According to r2SCAN+rVV10//rev-vdW-DF2, the elementary step N₂O* ⟶ NO* + N* on a Ru(0001) surface precovered with 2,3-dimethylbutadiene at 1.3 nm⁻² (1.59 nm² cell, dmbd: 2,3-dimethylbutadiene) (remark: the same calculation in rev-vdW-DF2 missed its lab check on clean surfaces' barriers; the clean surface's value is doubtful; the clean surface's cell may differ in width; the top lies below the separated reactants or products) has a ΔEa,app (covered − clean), with gas-phase reference states of -0.18 eV.